First-principles data

## Y₃Ru₂Rh in P4/mmm
DFT-r2SCAN results
bulk modulus: 119 GPa

## Ta₂Rh₂In in I4/mmm
DFT-r2SCAN results
bulk modulus: 184 GPa

## Na5Nd4Ge4O16F in I-4
DFT-r2SCAN results
bulk modulus: 92 GPa

## CaIrGaAl in C2/m
DFT-r2SCAN results
bulk modulus: 63 GPa